1. hydroxylated wurtzite ZnO(0001), with 5.6 bridging OH per nm², reaction O-ZnEt* + O → O-ZnO* + Et (ligand's substitution by a radical; following O-H* + ZnEt2 → O-ZnEt* + C2H6; the grafted Zn is bonded to one O and one OH of the surface), 1.08 nm² cell: RPBE//r²SCAN+rVV10 (remark: not checked against measurements; charge probably enters the slab's conduction band, so it's sensitive to the k-mesh and method; its electronic state is in doubt; no saddle was found; other bonds change too; the polar slab has an unscreened field; the surface has already gained unpaired spins) energy barrier measured from the adsorbed state 0.18 eV, effective energy barrier including the desorption step (largest climb from any state to any later state) 0.18 eV
2. V2N (P-31m), Fe migration by the interstitial mechanism: r2SCAN meta-GGA Bader charge on Fe at the saddle point -0.38 e, local magnetic moment on Fe in the transition state 1.06 Bohr magnetons, V_rel (saddle point) 11.5 Å^3, minimum Fe-V distance at the transition state 1.96 angstrom, minimum Fe-N distance at the transition state 2.12 angstrom
3. GeSe2 in non-crystalline form, one HF molecule, at one cell's bottleneck, in a ring of 10 Ge and 10 Se atoms, centred 2.55 Å from the nearest atom of the undisturbed glass, closest contact H to Se 2.11 Å, at the transition state: r²SCAN+rVV10 (remark: a learned potential made the glass) net Bader charge on the molecule -0.12 e, molecular bond length d 0.967 angstrom, largest shift in position of a host atom 0.49 angstrom, glass strain energy 0.19 eV
4. gas-phase reaction [BeMe2]2 → 2 BeMe2: ωB97M-V//PBE0-D3(BJ) (remark: not checked against measurements) ΔrG (500 K, 1 bar) -16 kJ/mol
5. reaction Me-amd* → CH3NC(CH2)NCH3* + H* on Al/Cu-terminated θ-CuAl2(101), Me-amd: N,N'-dimethylacetamidinate: RPBE//rev-vdW-DF2 (remark: not checked against measurements) ΔrE for separately adsorbed species 0.84 eV
6. MgAl2O4 in non-crystalline form, one Ar atom: r²SCAN+rVV10 (remark: not checked against measurements; a learned potential made the glass) median over 5 cells of the minimum solution energy (relative to the free gas, negative if bound) 1.39 eV, energy of solution from the free gas into the most stable site, zero-point energy included (negative if bound, median of 5 simulation cells) 1.42 eV
7. amorphous indium gallium zinc oxide with an atomic ratio of In:Ga:Zn = 1:3:6, O atom (bonded to 1 In and 3 Zn; 2.76 Å from the defect) at an O vacancy holding one H (charge -1; as H on metal; the missing O was bonded to 1 Ga and 3 Zn; nearest metals Zn at 1.9 Å, Zn at 2.0 Å, Ga at 2.1 Å, Zn at 2.7 Å and Ga at 2.8 Å): LAK on r²SCAN geometries (remark: such values missed their lab check; a learned potential made the glass; metals trap two of the electrons, and in HSE06 such forms are almost never as stable as charge +1) oxygen-17 quadrupolar coupling C_Q -1.08 MHz
8. N vacancy close to the GaN(0001)/Al2SiO5 interface, 0.8 Å into GaN from interface 2, N-face GaN (000-1) / Al2SiO5, mixed 3 Ga, 1 Si coordination: TASK (remark: one site in one model; includes a wider rearrangement of the stack; the same calculation in HSE06 missed its lab check) +3/+1 trap level above the GaN valence band edge 0.22 eV, +1/-1 trap level above the GaN valence band edge 3.05 eV
9. clean GaAs(111)A-2×2, reaction InCH3(g) → InCH3* (adsorption of a growth species), 1.66 nm² cell: r²SCAN+rVV10 (remark: not checked against measurements) energy change on adsorption ΔE -1.06 eV
10. monoclinic ZrO2, Nb-on-Zr substitution next to a Si-on-Zr substitution (Nb_Zr–Si_Zr), charge +1, atom: Nb with 7 O at 1.93 to 2.26 Å, part of the defect: r2SCAN meta-GGA ground-state Bader charge of Nb 2.84 e
11. one Pb atom on free-standing monolayer 1H-WS2 with two neighbouring S vacancies in the upper face: RPBE on r²SCAN+rVV10 geometries (remark: not checked against measurements; assumes that the spin changes freely) activation energy for passing through the sheet from above, starting from the landing site 6.99 eV, crossing barrier from the lower face to the upper face, with the landed adatom as initial state 5.66 eV
12. low-cristobalite SiO2(101) (single-silanol coverage: 4.9 nm⁻²), band of the Ru-C stretch of C bonded to O and Ru (one mode per cell) at the reacting site after the step O-Ru(C5H5)(CO)2* + H2O → O-Ru(OH)(CO)2* + CpH (earlier: RuCpEt(CO)2 binds at O-H and loses Et as C2H6), cell area 1.6 nm²: GGA-PBEsol (remark: not checked against measurements; the product may have lower forms) IR intensity per cell with the field normal to the surface 0.7 km/mol
13. amorphous HfO2 surface with OH at an areal density of 6.7 nm⁻², surface Hf atom (bonded to 6 O, and to O of the adsorbate; 3.1 Å below the adsorbate-free surface's top heavy atom) beside intact adsorbed SOCl2, at a coverage of 0.84/nm²: HSE06 ΔSCF on r²SCAN+rVV10 geometries (remark: its lab check passed, but had no case like this; one small patch, and a learned potential made the glass; at best metastable, as a reacted form is lower; less sure for a transition metal in a compound) ΔBE(Hf 4f7/2) vs. the substrate peak 0.43 eV
14. amorphous indium-gallium oxide (1:5 In:Ga), O atom (bonded to 1 In and 2 Ga; 3.19 Å from the defect) at an O vacancy holding one H (charge -1; as H on metal; the missing O was bonded to 3 Ga; nearest metals Ga at 1.6 Å, Ga at 1.8 Å, Ga at 2.5 Å, Ga at 3.4 Å and Ga at 3.6 Å): r2SCAN meta-GGA (remark: such values missed their lab check; a learned potential made the glass; metals trap two of the electrons, and in HSE06 such forms are almost never as stable as charge +1) oxygen-17 quadrupolar coupling C_Q 7.60 MHz, quadrupolar asymmetry parameter ηQ 0.24
15. the first transition state in the aqueous cleavage of the Ga-O bond of Ga(OH)2(H2O)-OGa(OH)2(H2O) (a cluster model of Ga2O3) by HF with H3O⁺, 3 further explicit waters, etchant at 1 mol/L, its parts already together, a path on which the metal first binds the new group; at this point: Ga-F forms: B3LYP-D4/C-PCM unsigned wavenumber of the imaginary mode 99 cm⁻¹, forming Ga–F bond distance 2.541 angstrom, attack angle relative to the bond to the leaving group 79 deg
16. amorphous In-Zn oxide (In:Zn = 1:3), Zn atom (bonded to 4 O; 2.87 Å from the defect) (the higher in shift of 2 such) at an O vacancy (charge +2; the missing O was bonded to 2 In and 2 Zn; nearest metals In at 2.4 Å, In at 2.5 Å, Zn at 2.5 Å, Zn at 2.9 Å and Zn at 2.9 Å): r2SCAN meta-GGA (remark: not checked against measurements; a learned potential made the glass; without the cell's charged background, about 0.2 eV higher per unit of positive charge; with the core hole its sign may differ) initial-state zinc 1s core-electron binding energy minus its mean value in the film without defects 0.61 eV, initial-state chemical shift of the Zn 1s XPS binding energy from the same atom's defect-free value 0.23 eV
17. β-Ga2O3 (C2/m, monoclinic), Pd-on-Ga substitution (Pd_Ga), Ga site with O coordination number 6 and average bond distance 2.00 Å, supercell moment 0 μB for charge +1, 1 μB for charge 0: DD-r²SCAN (remark: from an extrapolated curve; such barriers missed their lab check, and real ones can be far lower) classical e⁻ capture barrier (CCD curve crossing, q_initial = +1) 0.45 eV
18. bare Mo(110) surface, band of the symmetric Mo-Si stretch of SiH bonded to four Mo (one mode per cell) at the reacting site before the step SiH2* → SiH* + H* (earlier: SiH4 dissociates at its bond to H, then the fragment gives H to the face), cell area 1.1 nm²: GGA-PBEsol (remark: not checked against measurements) IR intensity per cell with the field normal to the surface 1.4 km/mol
19. indium gallium zinc oxide (InGaZnO4) (P2/m, monoclinic), Hf-on-In substitution next to an In vacancy (Hf_In–V_In), Ga and Zn ordered in rows, charge -1, spin 1/2, on the In site with 6 O at a mean 2.19 Å and the In site with 6 O at a mean 2.19 Å, about C1 symmetry, nucleus: In with 6 O at 2.11 to 2.26 Å, 3.99 Å from the atom with the most spin: r²SCAN on HSE06 geometries (remark: the sign means little, as η is near 1) quadrupolar coupling constant CQ of ¹¹⁵In -125 MHz
20. Si(100)-(2×1), with one H on each dimer atom, etch step (*Si)2(*SiH)Si• + HF(g) → (*Si)2(*SiH)SiF + H(g) (the dangling bond taking F from HF), 1.18 nm² cell: r²SCAN+rVV10 Δμ⊥ per cell (outward positive, post-step minus pre-step surface, any gas product gone) -0.12 e Å
21. a-Si3N4 with F and NH (rearranged structure), one impact of a neutral 5 eV O atom, normal incidence, impact parameter 1.77 Å to H (0.7 Å above the top) and 1.30 Å to N (at the top), slab at 0 K, at the instant of peak force on the projectile: r²SCAN molecular dynamics (remark: the total energy wasn't well conserved; one trajectory, not a mean; a learned potential made the glass) projectile kinetic energy 1.40 eV
22. (Zn, W)-codoped w-GaN with Zn on 37.5% and W on 12.5% of cation sites, unstressed, one Ga24Zn18W6N48 SQS, +P to −P along the lowest unconstrained path located, 48 f.u. switched: HSE06 on r²SCAN+rVV10 geometries (remark: not checked against measurements; a structure has almost no gap, so the k-mesh may be too coarse) polarization switching barrier 56.8 meV per formula unit
23. single indium atom on the (110) face of tungsten: r²SCAN+rVV10 shortest distance to an W atom at the transition state of the lowest-barrier hop 2.83 angstrom, hTS of the easiest hop (zero at the clean surface's outermost atom) 2.45 angstrom, Bader charge at the saddle point for the most favorable hop 0.20 e, magnitude of the adatom's Hirshfeld magnetic moment (spin only) at the easiest hop's transition state 0.00 Bohr magnetons
24. 4H-SiC, C vacancy next to interstitial H (V_C–H_i), hexagonal C site, spin moment 0 μB in charge state +3 and 1 μB in charge state +2, metastable in charge state +3: HISS (remark: one charge is never the lowest (negative U); such values missed their lab check) vertical emission energy for radiative capture of an electron by the defect in charge state +3 1.71 eV, Franck-Condon photoionization energy for electron release from charge +2 3.21 eV, vertical luminescence energy for valence-band hole capture, initial defect charge +2 0.47 eV, vertical photoionization energy for hole emission from charge state +3 1.97 eV